Simulation summary

r2SCAN meta-GGA gives the (20-1) surface of Mg2RuSi2 (C2/m) a surface energy of 0.97 J/m².
r2SCAN meta-GGA gives the (10-13) ScRhTe surface (P6₃mc, hexagonal) a surface energy of 0.99 J/m².